Simulation summary

According to HSE06-D3(BJ)//r²SCAN+rVV10, the etch step (*O)3Si(OH) + HF(g) + NH3(g) → (*O)2SiF(OH) + *OH + NH3(g) (HF breaking the Si-O back bond, with NH3 as the proton's relay) on low quartz SiO2(10-10) with 7.6 vicinal silanols per square nanometre (1.31 nm² supercell) (remark: not checked against measurements; a proton is already shared or passed in the adsorbed state) has an energy change on co-adsorbing the two unreacted molecules (negative means bound) of -1.73 eV.